Q: What does r2SCAN give for Mn2Pd4GaSn in No. 166?
A: The CIELAB lightness is 72, the a* is 9, the b* value is 9 and the chroma C* is 13.

Q: What does r2SCAN give for La2NiRhGe4 in No. 38?
A: The CIELAB lightness is 73, the a* is 1, the b* value is 4 and the chroma C* is 4.

Task: estimate the r2SCAN result for ReN2 in P21/c.
Answer: CIELAB lightness 74, a* -2, b* value -1 and chroma C* 2

Q: What does r2SCAN give for Hf5Ti in No. 189?
A: The CIELAB lightness is 81, the a* is -2, the b* value is 1 and the chroma C* is 3.

Q: What does r2SCAN+rVV10 give for CaSnBi in No. 63?
A: The CIELAB lightness is 85, the a* is 1, the b* value is 0.00 and the chroma C* is 1.

Q: What does r2SCAN give for Hf4CuIn in No. 123?
A: The CIELAB lightness is 79, the a* is -1, the b* value is 1 and the chroma C* is 1.

Q: What does r2SCAN give for Ca3Cu8Ag in No. 160?
A: The CIELAB lightness is 82, the a* is 3, the b* value is 7 and the chroma C* is 8.

Task: estimate the r2SCAN result for ordered BaGe0.5Si0.5 in No. 11.
Answer: CIELAB lightness 69, a* 2, b* value -3 and chroma C* 4

Task: estimate the r2SCAN result for Y7Ge3N2 in No. 65.
Answer: CIELAB lightness 69, a* 1, b* value -3 and chroma C* 3

Task: estimate the r2SCAN result for Sr3Pt3Zn in No. 63.
Answer: CIELAB lightness 71, a* 2, b* value 4 and chroma C* 4

Q: What does r2SCAN+rVV10 give for GaBi in P4/nmm?
A: The CIELAB lightness is 88, the a* is -2, the b* value is 1 and the chroma C* is 3.

Task: estimate the r2SCAN result for HfNiC in No. 189.
Answer: CIELAB lightness 72, a* -4, b* value 4 and chroma C* 6

Task: estimate the r2SCAN result for Ra4Au3 in No. 12.
Answer: CIELAB lightness 83, a* -2, b* value 2 and chroma C* 3

Q: What does r2SCAN give for HfZrBiP in No. 187?
A: The CIELAB lightness is 73, the a* is 0.00, the b* value is 1 and the chroma C* is 2.

Task: estimate the r2SCAN result for Y2Ni4AuAs3 in No. 115.
Answer: CIELAB lightness 74, a* -2, b* value 1 and chroma C* 2

Q: What does r2SCAN give for SrPdZnSb2 in No. 129?
A: The CIELAB lightness is 69, the a* is 5, the b* value is -9 and the chroma C* is 10.

Q: What does r2SCAN give for Pd6Ag5Ga in Immm?
A: The CIELAB lightness is 82, the a* is 0.00, the b* value is 6 and the chroma C* is 6.

Q: What does r2SCAN give for Ca3Pd4In7 in No. 12?
A: The CIELAB lightness is 86, the a* is -1, the b* value is 7 and the chroma C* is 7.

Q: What does r2SCAN give for TiRh3Al2 in No. 123?
A: The CIELAB lightness is 70, the a* is 4, the b* value is -2 and the chroma C* is 5.

Q: What does r2SCAN give for La2SiP4 in No. 11?
A: The CIELAB lightness is 64, the a* is 1, the b* value is -5 and the chroma C* is 6.

Task: estimate the r2SCAN result for Au2ZnGa in C2/c.
Answer: CIELAB lightness 91, a* 0.00, b* value 1 and chroma C* 1

Task: estimate the r2SCAN result for Sr3YAl8 in No. 160.
Answer: CIELAB lightness 80, a* -2, b* value -1 and chroma C* 2

Task: estimate the r2SCAN result for BaCaCuGe3 in No. 69.
Answer: CIELAB lightness 73, a* -3, b* value 4 and chroma C* 5

Task: estimate the r2SCAN result for Fe5Pt4Au in No. 123.
Answer: CIELAB lightness 81, a* -2, b* value 2 and chroma C* 3